Relaxed structures from a DFT study of Mg on Si's site next to vanadium (V, which isn't a vacancy) on Si's site in SiC (P63mc); 4H polytype, on the hexagonal site of Si and the quasi-cubic site of Si

They can include metastable forms, forms that only their symmetry keeps from distorting, and reference structures, such as a clean host or a free molecule. Many lattices were held, and may come from another functional. Learned potentials proposed many of the starting structures, and made any amorphous part.

A supercell with the defect (80 C, 1 Mg, 78 Si and 1 V atoms, charge +1, net moment 2 μB), relaxed in HSE06:
160
Lattice="-6.1558 10.6622 0 7.6948 -2.6655 -10.0772 -12.3116 -5.3311 0" pbc="T T T"
Si -6.16 -5.316 -10.074
Si -3.107 -5.332 -10.073
Si -1.552 -2.66 -10.074
Si 4.631 -2.632 -10.063
Si -9.216 -0.007 -10.076
Si -6.164 -0.013 -10.076
Si -3.079 -0.002 -10.076
Si 0.004 0.011 -10.069
Si -4.647 2.636 -10.065
Si -1.503 2.64 -10.06
Si 0.05 5.321 -10.064
C -6.156 -5.327 -8.185
C -3.085 -5.331 -8.186
C -7.694 -2.666 -8.186
C -4.617 -2.663 -8.188
C -1.54 -2.664 -8.188
C 1.54 -2.664 -8.203
C 4.622 -2.658 -8.183
C -9.229 0 -8.187
C -6.155 -0.002 -8.186
C -3.077 0.002 -8.187
C 0.002 0.003 -8.184
C 3.079 0 -8.189
C -10.772 2.666 -8.188
C -7.697 2.665 -8.19
C -4.621 2.661 -8.186
C -1.53 2.662 -8.18
C 1.542 2.666 -8.187
C -6.158 5.332 -8.206
C 0.013 5.329 -8.181
C -3.065 5.328 -8.013
Si -4.62 -6.221 -7.557
Si -6.154 -3.552 -7.56
Si -3.08 -3.553 -7.561
Si 0.001 -3.555 -7.568
Si -7.696 -0.889 -7.562
Si -4.615 -0.889 -7.561
Si -1.537 -0.887 -7.559
Si 1.539 -0.886 -7.559
Si 4.617 -0.882 -7.555
Si -9.235 1.776 -7.558
Si -6.162 1.774 -7.561
Si -3.076 1.777 -7.558
Si 3.077 1.776 -7.562
Si -7.7 4.442 -7.565
Si -4.631 4.435 -7.555
Si 1.548 4.441 -7.552
Si -3.075 7.124 -7.553
Si 0.004 7.108 -7.555
Si 0.007 1.775 -7.55
Si -1.519 4.435 -7.54
C -7.698 -6.219 -5.663
C -9.239 -3.557 -5.666
C -6.155 -3.552 -5.659
C -3.078 -3.553 -5.662
C -10.769 -0.889 -5.658
C -7.698 -0.888 -5.666
C -4.617 -0.889 -5.659
C -1.539 -0.888 -5.664
C 1.537 -0.89 -5.665
C -12.312 1.776 -5.66
C -9.235 1.777 -5.662
C -6.157 1.779 -5.668
C -3.078 1.78 -5.664
C 0.001 1.775 -5.658
C -10.774 4.442 -5.663
C -7.692 4.442 -5.673
C -4.625 4.437 -5.655
C -6.151 7.105 -5.672
C -3.077 7.117 -5.652
C -1.526 4.436 -5.642
Si -7.701 -2.666 -5.067
Si -1.53 -2.667 -5.052
Si -6.159 0.004 -5.07
Si -9.229 5.327 -5.053
Si -6.159 -5.335 -5.049
Si -4.615 -2.665 -5.043
Si -12.305 0.001 -5.032
Si -9.236 0.003 -5.038
Si -3.074 0.005 -5.049
Si 0.001 -0.001 -5.039
Si 3.076 -0.003 -5.041
Si -13.847 2.668 -5.037
Si -10.773 2.666 -5.04
Si -7.696 2.668 -5.044
Si -4.616 2.664 -5.04
Si -1.535 2.663 -5.034
Si 1.537 2.666 -5.038
Si -6.157 5.331 -5.042
Si -3.075 5.331 -5.047
Si -4.617 7.998 -5.039
C -9.239 -5.338 -3.151
C -7.752 -2.69 -3.168
C -3.074 0.008 -3.161
C -6.164 0.059 -3.167
C -7.695 2.673 -3.156
C -4.614 2.667 -3.151
C -12.319 5.323 -3.162
C -9.216 5.318 -3.168
C -6.151 5.329 -3.153
C -3.077 5.33 -3.154
C -7.671 7.989 -3.165
C -4.612 7.993 -3.151
C -10.785 -2.667 -3.149
C -4.573 -2.693 -3.113
C -12.312 0.001 -3.144
C -9.24 0.004 -3.146
C 0.002 -0.003 -3.148
C -13.85 2.662 -3.149
C -10.772 2.667 -3.148
C -1.541 2.665 -3.147
Si -7.7 -4.466 -2.518
Si -10.775 -4.443 -2.518
Si -12.32 -1.774 -2.518
Si -9.267 -1.765 -2.507
V -6.201 -1.751 -2.543
Si -3.025 -1.763 -2.535
Si -13.852 0.886 -2.521
Si -10.78 0.894 -2.517
Si -7.719 0.907 -2.507
Si -4.595 0.903 -2.516
Si -1.531 0.893 -2.519
Si -15.387 3.548 -2.521
Si -12.313 3.546 -2.522
Si -9.232 3.551 -2.523
Si -6.153 3.556 -2.521
Si -3.074 3.558 -2.521
Si -10.762 6.17 -2.543
Si -7.686 6.217 -2.527
Si -4.612 6.217 -2.522
Si -6.141 8.884 -2.521
C -6.36 -1.662 -0.737
C -10.763 5.971 -0.693
C -9.012 8.998 -0.687
C -10.773 -4.44 -0.622
C -12.323 -1.77 -0.623
C -9.283 -1.773 -0.62
C -13.853 0.884 -0.624
C -10.778 0.892 -0.622
C -7.717 0.921 -0.621
C -4.614 0.893 -0.625
C -1.523 0.91 -0.624
C -12.32 3.534 -0.626
C -9.226 3.538 -0.625
C -15.381 3.553 -0.625
C -6.153 3.555 -0.624
C -3.08 3.556 -0.624
C -13.856 6.218 -0.627
C -7.684 6.217 -0.626
C -4.611 6.219 -0.624
C -6.118 8.886 -0.625
Mg -10.791 8.012 -0.092
Si -7.76 -2.668 -0.018
Si -12.317 0.003 -0.001
Si -6.18 0.051 -0.014
Si -4.616 2.673 0
Si -18.463 5.33 0.001
Si -15.399 5.325 0
Si -6.145 5.329 0
Si -3.078 5.328 -0.001
